First-principles data

r2SCAN+rVV10 on rescaled r2SCAN geometries gives C trapped at a vacancy in Ru (space group P63/mmc) (C next to 5 Ru) (remark: not checked against measurements) a ZPE-uncorrected E$_{bind}$(C_i–vacancy) with attraction taken as positive of 1.00 eV and a C–vacancy binding energy (relative to interstitial C, positive for attraction, with r2SCAN ZPE correction) of 1.01 eV.

DFT-r2SCAN predicts that C trapped at a vacancy in palladium (Pd) (space group Fm$\bar{3}$m, cubic) (C adjacent to 5 Pd) (remark: not checked against measurements; run without spin, though r2SCAN would give the crystal moments; a site further from the vacancy may bind it more) has a ZPE-uncorrected E$_{bind}$(C_i–vacancy) with attraction taken as positive of 0.05 eV and a binding energy E$_{b}$ between the vacancy and the C interstitial (zero-point vibrations included, positive if binding is favourable) of 0.04 eV.

DFT-r2SCAN gives C trapped at a vacancy of Sc in scandium trialuminide (Al$_{3}$Sc) (space group Pm$\bar{3}$m, cubic) (4 Al and 1 Sc around the carbon atom) (remark: not checked against measurements; a site further from the vacancy may bind it more) a ZPE-uncorrected E$_{bind}$(C_i–vacancy) with attraction taken as positive of -0.14 eV and a binding energy E$_{b}$ between the vacancy and the C interstitial (zero-point vibrations included, positive if binding is favourable) of -0.14 eV.

DFT-r2SCAN predicts that C trapped at a vacancy in niobium metal (Nb) (space group Im$\bar{3}$m, cubic) (C adjacent to 6 Nb) (remark: not checked against measurements) has a ZPE-uncorrected E$_{bind}$(C_i–vacancy) with attraction taken as positive of 0.40 eV and a binding energy E$_{b}$ between the vacancy and the C interstitial (zero-point vibrations included, positive if binding is favourable) of 0.40 eV.

DFT-r2SCAN predicts that C trapped at a vacancy in titanium (Ti) (space group P6$_{3}$/mmc, hexagonal) (C adjacent to 6 Ti) (remark: not checked against measurements; a site further from the vacancy may bind it more) has a ZPE-uncorrected E$_{bind}$(C_i–vacancy) with attraction taken as positive of -0.02 eV and a binding energy E$_{b}$ between the vacancy and the C interstitial (zero-point vibrations included, positive if binding is favourable) of -0.02 eV.

RPBE on rescaled r2SCAN geometries predicts that C trapped at a vacancy of Ni in trinickel silicide (Ni$_{3}$Si) (space group Pm$\bar{3}$m, cubic) (C adjacent to 5 Ni) (remark: not checked against measurements) has a ZPE-uncorrected E$_{bind}$(C_i–vacancy) with attraction taken as positive of 0.42 eV and a C–vacancy binding energy (relative to interstitial C, positive for attraction, with r2SCAN ZPE correction) of 0.43 eV.